First-principles data

crystal & symmetry & case & functional & remark & result \\
\hline
Si(110) slab with H atoms on the remaining surface sites & - & band of the Ge-Si stretch of SiH3 bonded to Ge (2 modes per cell) at the reacting site after the step Si2H6(g) → SiH3* + SiH3* (at two bonded surface atoms (bare Ge and bare Ge)), cell area 1.3 nm² & PBEsol & the product may have lower forms & harmonic wavenumber (intensity-weighted mean) 332 cm-1 \\
ordered Hf$_{0.5}$Zr$_{0.5}$O$_2$ & No. 7 & complex formed by a Si atom occupying a Hf lattice site and an interstitial H atom, polar orthorhombic phase, Hf and Zr in alternate (001) planes, charge -1, C1 symmetry, local vibrational mode: the highest of 6, mainly a stretch of Si-H & RPBE at r2SCAN's lattice & - & harmonic wavenumber 2682 cm-1 \\